compound, system, functional, remark, result
Ruddlesden-Popper Sr4Zr3O10, "(001) film at 0% biaxial strain, space group P21/c, the ideal Ruddlesden-Popper cell's axes a ≤ b, single domain at 0 K and fixed strain", r2SCAN+rVV10 with PBEsol's Born charges and ε∞, not checked against measurements; the Ruddlesden-Popper cell can't hold tilts that may lower it, relative permittivity normal to the film between −1 and +1 MV/cm 21.0; through-thickness polarization induced by a 1 MV/cm field 1.77 μC/cm2; energy-storage density W at 1 MV/cm normal to the film 0.89 J/cm³
8-formula-unit BaZrO3 perovskite supercell with 1 Mg substituted for Ba, "stress-free, space group Amm2, pseudocubic axes a ≤ b ≤ c, single domain at 0 K and fixed strain", LDA, "not checked against measurements; the cell is polar, so this may be a frozen ferroelectric's response", differential permittivity along a averaged over fields from −1 to +1 MV/cm 34.6; induced dipole moment per unit volume along a at 1 MV/cm 2.98 μC/cm2; dielectric energy density under a field of 1 MV/cm applied along a 1.49 J/cm³
perovskite BaTiO3 with 4 Bi for Ba and 4 Sc for Ti in 8 formula units, "one quasi-random cell, stress-free, space group Cc, pseudocubic axes a ≤ b ≤ c, single domain at 0 K and fixed strain", LDA, "the same calculation in r2SCAN+rVV10 missed its lab check; the cell is polar, so this may be a frozen ferroelectric's response", "differential permittivity along b averaged over fields from −1 to +1 MV/cm 53.5; induced polarization ΔP_b at 1 MV/cm (E ∥ b, polarity with the weaker response) 4.27 μC/cm2; volumetric capacitive energy density at 1 MV cm⁻¹ along b, for the field sign giving the smaller induced polarization 2.09 J/cm³; induced polarisation along the b axis at 1 MV/cm (softer polarity) 5.01 μC/cm2; energy-storage density W at E = 1 MV/cm (E ∥ b, softer polarity) 2.60 J/cm³"
"SrZrO3 (perovskite, 8 f.u.) with Y-for-Zr substitution (×2) and O vacancy (×1)", "most favorable arrangement found, cell and ions relaxed, space group Pm, pseudo-cubic axes with a ≤ b ≤ c, monodomain fixed-strain response at 0 K", PBEsol, "not checked against measurements; the cell is polar, so this may be a frozen ferroelectric's response", differential permittivity along a averaged over fields from −1 to +1 MV/cm 44.1; induced dipole moment per unit volume along a at 1 MV/cm 3.82 μC/cm2; dielectric energy density under a field of 1 MV/cm applied along a 1.90 J/cm³
Ruddlesden-Popper Sr5Ti4O13 with 1 Al and 1 Nb substituting for Ti per 2 formula units, "lowest-energy ordering found, zero-stress cell, space group C2, in-plane axes of the ideal RP cell labeled a ≤ b, single domain at 0 K under fixed strain", PBEsol, the same calculation in r2SCAN+rVV10 missed its lab check, differential permittivity along b averaged over fields from −1 to +1 MV/cm 123; field-induced polarization along b at 1 MV/cm 10.78 μC/cm2; stored energy density ∫E dP from 0 to 1 MV/cm along b 4.33 J/cm³
perovskite BaTiO3 with 2 K at Ba sites and 2 Nb at Ti sites among 8 formula units, "one quasi-random cell, stress-free, space group Cm, pseudocubic axes a ≤ b ≤ c, single domain at 0 K and fixed strain", r2SCAN+rVV10 with PBEsol's Born charges and ε∞, "this method missed its lab check; the cell is polar, so this may be a frozen ferroelectric's response", "differential permittivity along b averaged over fields from −1 to +1 MV/cm 106; induced polarization ΔP_b at 1 MV/cm (E ∥ b, polarity with the weaker response) 8.97 μC/cm2; volumetric capacitive energy density at 1 MV cm⁻¹ along b, for the field sign giving the smaller induced polarization 3.80 J/cm³; induced polarisation along the b axis at 1 MV/cm (softer polarity) 9.64 μC/cm2; energy-storage density W at E = 1 MV/cm (E ∥ b, softer polarity) 4.46 J/cm³"
"perovskite BaZrO3:La,Na (1 La_Ba + 1 Na_Ba per 8 f.u.)", "lowest-energy arrangement found, stress-free, space group P-4m2, pseudocubic axes with a ≤ b ≤ c, single domain at 0 K, clamped strain", r2SCAN+rVV10 with PBEsol's Born charges and ε∞, not checked against measurements, ε_r along c between E = −1 and +1 MV/cm 62.2; ΔP_c at 1 MV/cm 5.42 μC/cm2; ESD at 1 MV/cm along c 2.73 J/cm³
anatase TiO2 supercell of 12 formula units containing 3 substitutional B (Ti site) and 1 interstitial B, "lowest-energy configuration in the search, zero-stress geometry, symmetry P1, a ≤ b along the parent anatase axes, single-domain crystal at constant strain, 0 K", LDA, the same calculation in r2SCAN+rVV10 missed its lab check, "differential permittivity along b averaged over fields from −1 to +1 MV/cm 24.0; induced polarization ΔP_b at 1 MV/cm (E ∥ b, polarity with the weaker response) 2.02 μC/cm2; volumetric capacitive energy density at 1 MV cm⁻¹ along b, for the field sign giving the smaller induced polarization 1.00 J/cm³; induced polarisation along the b axis at 1 MV/cm (softer polarity) 2.06 μC/cm2; energy-storage density W at E = 1 MV/cm (E ∥ b, softer polarity) 1.02 J/cm³"
anatase TiO2 with 1 C for Ti in 16 formula units, "stress-free, space group P1, the ideal anatase cell's axes a ≤ b, single domain at 0 K and fixed strain", LDA, "the same calculation in r2SCAN+rVV10 missed its lab check; the cell is polar, so this may be a frozen ferroelectric's response", "differential permittivity along b averaged over fields from −1 to +1 MV/cm 45.4; induced polarization ΔP_b at 1 MV/cm (E ∥ b, polarity with the weaker response) 3.88 μC/cm2; volumetric capacitive energy density at 1 MV cm⁻¹ along b, for the field sign giving the smaller induced polarization 1.93 J/cm³; induced polarisation along the b axis at 1 MV/cm (softer polarity) 3.98 μC/cm2; energy-storage density W at E = 1 MV/cm (E ∥ b, softer polarity) 1.99 J/cm³"